Calculated properties

crystal & case & theory & remark & result \\
\hline
adsorbate-free monoclinic HfO2(-111) & band of the umbrella of CH3 bonded to Si (3 modes per cell) at the reacting site after the step SiMe3(NMe2) → SiMe3* + NMe2*, 1.3 nm² cell & r²SCAN+rVV10 & not checked against measurements; the product may have lower forms & infrared intensity per cell for polarization perpendicular to the surface 14 km/mol \\
gaseous LaCl2Br⁻ & doublet, anion of: bromodichlorolanthanum & ωB97X-D3(BJ) & - & lanthanum–chlorine distance (centre to ligand) 2.668 Å; La–Br interatomic distance 2.818 Å; θ_min(Br–La–Cl) 117 °; largest angle subtended at La by Br and Cl 118 °; bond angle ∠(Cl–La–Cl) 116 ° \\